Computed values

Formula; Symmetry; Case; Method; Remark; Result
tungsten difluoride dioxide; No. 63; -; r²SCAN+rVV10; -; volume 12.3 A^3/atom
MgPtO3; No. 161; -; SCAN; -; optical transition energy (median) 4.498 eV
LaHfRh2(110) slab; No. 123; 6.9 Å film; r²SCAN+SOC; -; work function 3.24 eV
Cs3RbPt2Bi4; Amm2; -; r²SCAN; -; volume 40.9 A^3/atom
RbCaH2F; No. 123; -; PBEsol; -; "calculated largest eigenvalue gap in the neighborhood of the Fermi level 2.838 eV; calculated gap between the highest occupied and lowest unoccupied levels 2.838 eV"
HoPtSb; No. 216; -; PBEsol; -; "DOS near E_F (about ±0.4 eV) 1.883 states/eV per atom; DOS spin polarization near E_F -82.74 %; largest local spin magnetic moment μ_spin 3.690 Bohr magnetons"
PbAt2; No. 166; two-dimensional crystal, 3 layers; HSE06; -; VBM depth below vacuum 6.11 eV
SrCa2Zn2Si2(11-20) slab; No. 166; 6.3 Å film; PBEsol; -; DOS near E_F (about ±0.2 eV) 0.610 states/eV per atom
Cs2AgAuCl2Br4; I4/mmm; -; HSE06; -; "calculated largest eigenvalue gap in the neighborhood of the Fermi level 1.689 eV; calculated gap between the highest occupied and lowest unoccupied levels 1.284 eV"
Sr8BiSb5; No. 82; neutral Sb_Sr center (site 1 of 2), 28-atom cell; r²SCAN; -; DOS near E_F (about ±0.4 eV) 0.563 states/eV per atom
MgHgSe2; No. 31; I_Se center (next to 1 Hg and 3 Mg), 1 in 16; SCAN+rVV10; doubtful: it includes the strain energy of another functional's geometry; substitutional energy 0.73 eV
Ta3B4; No. 71; Al_B center (9-fold site), 1 in 20; v2-sregTM; -; DOS near E_F (about ±0.4 eV) 0.282 states/eV per atom
Hf3NiGe2; No. 62; -; HSEsol; -; calculated E_g 0.00 eV
ScGeSe(100) slab; No. 129; 9.2 Å film; HSE06; -; work function 4.14 eV
Mg5HfAg4; No. 123; -; PET-OMAD-S (machine-learned potential); -; lowest zone-centre optic mode frequency (negative when imaginary) 48.29 cm-1
Cr3GaTiSe8; No. 160; neutral Vac_Se center (next to 3 Cr), 26-atom cell; PBEsol+DMFT; -; "largest long-lived d-shell local moment in the paramagnetic state 3.736 Bohr magnetons; largest instantaneous d-shell magnetic moment 3.886 Bohr magnetons"
MnPt3O8; -; two-dimensional crystal; PBEsol; -; VBM depth below vacuum 6.99 eV
HfCoAl2; No. 123; Ti_Hf center, 1 in 8; HSE12s; -; "DOS near E_F (about ±0.4 eV) 0.346 states/eV per atom; DOS spin polarization near E_F -14.21 %; largest local spin magnetic moment μ_spin 1.875 Bohr magnetons"
In3Al4As7; No. 8; neutral Vac_As center (site 5 of 7), 42-atom cell; r²SCAN; -; "average outward displacement of the defect's nearest neighbors -0.313 angstrom; maximum change in position of a host atom 0.437 angstrom"
orthorhombic calcium metagermanate perovskite(001) slab; -; 7.9 Å film; SCAN+rVV10; doubtful: it includes the strain energy of another functional's geometry; E_surf 1.53 J/m^2
Ta3MoN4; P2/m; B substituting for N (next to 1 Mo and 5 Ta), 1 in 16; r²SCAN; -; "unit-cell parameter a 5.017 angstrom; b-axis length 2.918 angstrom; length of lattice vector c 5.827 angstrom; mean dopant-site bond length (CN = 6) 2.237 angstrom; volume change per atom 1.082 %"
ZrPt4Pd(010) slab; No. 63; 11.9 Å film; HSE06; -; DOS near E_F (about ±0.2 eV) 0.496 states/eV per atom
VCr; Fd-3m; (111) surface, 6.6 Å film; HSE06; -; DOS near E_F (about ±0.2 eV) 0.657 states/eV per atom
Au3Ag7Zn; No. 143; neutral Zn_Ag center (next to 9 Ag and 3 Au), 33-atom cell, from the pure elements; LDA; doubtful: it includes the strain energy of another functional's geometry; ΔE_f -0.15 eV
FeWO4Cl; P4/nmm; sheet, 1 layer; HISS; "not the ground state; doubtful"; hole conductivity effective mass (directional harmonic mean) 4.390 m_e
Ga4BAs5; No. 160; neutral Vac_As center (site 3 of 5), 70-atom cell; HSE06; doubtful: the k-mesh, or the interpolation on it, may be too coarse; calculated gap between the highest occupied and lowest unoccupied levels 0.062 eV
VSnS4; P21/c; -; BLYP; -; "DOS near E_F (about ±0.4 eV) 0.459 states/eV per atom; DOS spin polarization near E_F 31.51 %; largest local spin magnetic moment μ_spin 1.357 Bohr magnetons"
TiPt2Al; No. 123; neutral Vac_Ti center, 32-atom cell, from the pure elements; r²SCAN; -; ΔE_f 2.00 eV
KNa2P; Pmmn; (010) surface, 12.8 Å film; HSE06; -; VBM depth below vacuum 2.89 eV
zinc cyanamide; No. 122; Cd_Zn center, 1 in 12; PBEsol; -; substitutional energy 0.79 eV
orthorhombic zinc germanium nitride(010) slab; -; 9.6 Å film; LAK; -; E_vac − E_CBM 4.10 eV
Hf2SiAsTe2; No. 115; two-dimensional crystal, 1 layer; rVV10; -; work function 4.57 eV